Simulation summary

formula	symmetry	functional	remark	result
CsPO2S	P-1	r2SCAN+rVV10	-	elastic stiffness C24 3.0 GPa; elastic stiffness C25 -1.8 GPa; elastic stiffness C26 -3.4 GPa; elastic stiffness C34 -1.5 GPa; elastic stiffness C35 3.8 GPa; elastic stiffness C36 -0.2 GPa
HfSc$_{3}$Zr	C2/m	DFT-r2SCAN	-	elastic stiffness C44 21.0 GPa; elastic stiffness C55 46.1 GPa; elastic stiffness C66 40.3 GPa; elastic stiffness C15 -9.0 GPa; elastic stiffness C25 3.6 GPa; elastic stiffness C35 -0.9 GPa
AsRuSe	P2$_{1}$	DFT-r2SCAN	-	elastic stiffness C46 -23.5 GPa
Bi$_{2}$CoO$_{6}$Sn	P2$_{1}$/c	r2SCAN+U	-	elastic stiffness C11 229 GPa; elastic stiffness C12 108 GPa; elastic stiffness C13 117 GPa; elastic stiffness C22 221 GPa; elastic stiffness C23 130 GPa; elastic stiffness C33 226 GPa
C12H7BrN2O2S	P-1	r2SCAN+rVV10	-	elastic stiffness C45 0.3 GPa; elastic stiffness C46 1.5 GPa; elastic stiffness C56 -1.0 GPa
Pb2Zr3S8	C2/m	r2SCAN+rVV10	-	elastic stiffness C46 3.1 GPa
BaCa$_{2}$Zn$_{3}$	P4/mmm	DFT-r2SCAN	-	elastic stiffness C11 48.3 GPa; elastic stiffness C12 22.7 GPa; elastic stiffness C13 22.6 GPa; elastic stiffness C33 49.3 GPa; elastic stiffness C44 19.4 GPa; elastic stiffness C66 29.3 GPa
F$_{8}$Ge$_{2}$Hf	C2/m	r2SCAN+rVV10	elastically unstable	elastic stiffness C46 7.1 GPa
rock-salt InN	Fm-3m	DFT-r2SCAN	-	elastic stiffness C11 293 GPa; elastic stiffness C12 132 GPa; elastic stiffness C44 135 GPa
BErO$_{3}$	C2/c	DFT-r2SCAN	-	elastic stiffness C46 1.4 GPa
AsNi$_{2}$PdTe	P2$_{1}$/m	DFT-r2SCAN	-	elastic stiffness C46 3.8 GPa
C$_{16}$H$_{20}$Cl$_{2}$CuN$_{8}$O$_{6}$	P-1	r2SCAN+rVV10	-	elastic stiffness C24 11.0 GPa; elastic stiffness C25 -2.7 GPa; elastic stiffness C26 -2.1 GPa; elastic stiffness C34 7.8 GPa; elastic stiffness C35 4.1 GPa; elastic stiffness C36 3.9 GPa
CaCl2·4H2O	P-1	r2SCAN+rVV10	-	elastic stiffness C45 -2.0 GPa; elastic stiffness C46 -0.3 GPa; elastic stiffness C56 1.8 GPa
C8H20N6O4S2	P-1	r2SCAN+rVV10	-	elastic stiffness C45 1.8 GPa; elastic stiffness C46 0.1 GPa; elastic stiffness C56 1.0 GPa
Al$_{7}$La$_{3}$Mg$_{2}$	R-3m	DFT-r2SCAN	-	elastic stiffness C11 132 GPa; elastic stiffness C12 29.5 GPa; elastic stiffness C13 35.2 GPa; elastic stiffness C33 136 GPa; elastic stiffness C44 53.3 GPa; elastic stiffness C14 -2.2 GPa
KNdO$_{12}$P$_{4}$	C2/c	DFT-r2SCAN	-	elastic stiffness C11 80.6 GPa; elastic stiffness C12 0.4 GPa; elastic stiffness C13 12.2 GPa; elastic stiffness C22 54.9 GPa; elastic stiffness C23 22.1 GPa; elastic stiffness C33 88.3 GPa